First-principles data

With DFT (r2SCAN), we obtain for tetragonal dimolybdenum boride ((001) plane strained biaxially by +1%) a density of states within about 0.2 eV of the Fermi level of 0.681 states/eV per atom, an energy relative to the unstrained cell of 3.857 meV/atom and a mean in-plane stress, positive in tension of 5.071 GPa.